DFT results

GGA-PBEsol run on C-face 3C-SiC(111) terminated with 2/3 ML CN and 1/3 ML P under −1% strain finished: grafting energy = 0.316 eV per site
VASP (PBE) run on Si(111) terminated with 2/3 F and 1/3 H finished: grafting energy = -0.580 eV per site, ionisation potential = 6.03 eV, electron affinity = 5.46 eV